Pt6Zn5Al [Immm] was studied in DFT (r2SCAN), where its optical reflectivity R at 450 nm equals 49 %, its optical reflectivity R at 550 nm equals 55 %, its optical reflectivity R at 633 nm equals 58 % and its optical reflectivity R at 650 nm equals 59 %.
Within r2SCAN+rVV10, monoclinic La₆Bi₂PTe₃ [C2/m, monoclinic] is found to have a number of 5d electrons per lanthanum atom in filled states of 2.1, a number of 4f electrons per lanthanum atom in filled states of 0.2, an occupied La 4f band center relative to the Fermi level of -2.05 eV, a number of 6s electrons per bismuth atom in filled states of 1.5, an occupied Bi 6s band center relative to the Fermi level of -10.80 eV and a number of 6p electrons per bismuth atom in filled states of 3.6.